DFT results

Q: What does r2SCAN+D3(BJ)-ATM give for a 2D slab of 2H-VSe2 (1 layer)?
A: The net moment is 0.3 μB/atom.

Q: What does DFT-HSE06 give for a neutral yttrium interstitial in Ga9ScY2 (space group P4/mmm, no. 123) (24-atom cell, from the pure elements) (remark: doubtful: it includes the strain energy of another functional's geometry)?
A: The defect formation energy is 1.9 eV.